Calculated properties

When hexagonal NbPtGa (P63/mmc) is calculated with r2SCAN meta-GGA, the reflectance (λ = 450 nm) is 54 %, the reflectance (λ = 550 nm) is 55 %, the reflectance (λ = 633 nm) is 57 % and the reflectance (λ = 650 nm) is 58 %.
When trigonal Y2Rh12P7 (P-3) is calculated with r2SCAN meta-GGA, the reflectance (λ = 450 nm) is 50 %, the reflectance (λ = 550 nm) is 49 %, the reflectance (λ = 633 nm) is 51 % and the reflectance (λ = 650 nm) is 51 %.
We ran r2SCAN meta-GGA on cubic NaEuCoH6 (F-43m) and found that its reflectance (λ = 450 nm) is 14 %, its reflectance (λ = 550 nm) is 10 %, its reflectance (λ = 633 nm) is 9 % and its reflectance (λ = 650 nm) is 9 %.
We ran r2SCAN meta-GGA on tetragonal ordered Ba0.25Sr0.75In (P4/mmm) and found that its reflectance (λ = 450 nm) is 63 %, its reflectance (λ = 550 nm) is 57 %, its reflectance (λ = 633 nm) is 59 % and its reflectance (λ = 650 nm) is 60 %.
We ran r2SCAN meta-GGA on Ca3Ag3SiP2 (P-62m) and found that its reflectance (λ = 450 nm) is 48 %, its reflectance (λ = 550 nm) is 41 %, its reflectance (λ = 633 nm) is 34 % and its reflectance (λ = 650 nm) is 32 %.
We ran r2SCAN meta-GGA on tetragonal Nb2NiSn (P4/mmm) and found that its reflectance (λ = 450 nm) is 46 %, its reflectance (λ = 550 nm) is 49 %, its reflectance (λ = 633 nm) is 53 % and its reflectance (λ = 650 nm) is 55 %.
When tetragonal Ca2Ni4GeSi3 (P-4m2) is calculated with r2SCAN meta-GGA, the reflectance (λ = 450 nm) is 44 %, the reflectance (λ = 550 nm) is 56 %, the reflectance (λ = 633 nm) is 64 % and the reflectance (λ = 650 nm) is 66 %.
We ran r2SCAN meta-GGA on tetragonal CaPt4Ge2 (P42/mnm) and found that its reflectance (λ = 450 nm) is 50 %, its reflectance (λ = 550 nm) is 59 %, its reflectance (λ = 633 nm) is 59 % and its reflectance (λ = 650 nm) is 59 %.